Zr2RuSi2 (Immm), -0.5% uniaxial strain along [001]
functional: DFT-HSE06
remark: without LO-TO splitting
top zone-centre optical mode: 439 cm-1

Zr3Se3S2Te (P1)
functional: r²SCAN+rVV10
remark: without LO-TO splitting
top zone-centre optical mode: 302 cm-1

Au4SnSiS6 (#8)
functional: DFT-r2SCAN
remark: without LO-TO splitting
top zone-centre optical mode: 520 cm-1

Mg2ZnCo2O5 (#44)
functional: MACE-MPA-0 (machine-learned potential)
remark: without LO-TO splitting
top zone-centre optical mode: 520 cm-1

Li4BaSb2 (#166)
functional: DFT-PBEsol
remark: without LO-TO splitting
top zone-centre optical mode: 377 cm-1

MgPb5SSe5 (P2/m), +3% biaxial strain in the (001) plane
functional: DFT-PBEsol
remark: without LO-TO splitting
top zone-centre optical mode: 197 cm-1

InGa2BSb3P (#8), on the lattice of InGa2BAs3P
functional: DFT-PBEsol
remark: without LO-TO splitting
top zone-centre optical mode: 705 cm-1

TiCu3Al4 (#123)
functional: DFT-HSE06
remark: without LO-TO splitting
top zone-centre optical mode: 337 cm-1

ZnSnF6 (zinc hexafluorostannate) (#148)
functional: DFT-PBEsol
remark: without LO-TO splitting
top zone-centre optical mode: 596 cm-1

ScTaGa (P4/nmm)
functional: DFT-PBEsol
remark: without LO-TO splitting
top zone-centre optical mode: 234 cm-1

KLuO2 (#166)
functional: PBEsol+D4
remark: without LO-TO splitting
top zone-centre optical mode: 495 cm-1

LaScTa2O8 (#5)
functional: PBE0-1/3
remark: without LO-TO splitting
top zone-centre optical mode: 826 cm-1

RuAsTe (#14), +3.6% shear strain between [100] and [010]
functional: MACE-MPA-0 (machine-learned potential)
remark: without LO-TO splitting
top zone-centre optical mode: 278 cm-1

Cd4SnS5 (#139)
functional: PET-OMat-S (machine-learned potential)
remark: without LO-TO splitting
top zone-centre optical mode: 248 cm-1

Mg2Mn5STe6 (#160), on the lattice of Mg2Zn5STe6
functional: PET-OMat-S (machine-learned potential)
remark: without LO-TO splitting
top zone-centre optical mode: 359 cm-1

Cd3Sn (#221)
functional: DFT-HSE06
remark: without LO-TO splitting
top zone-centre optical mode: 111 cm-1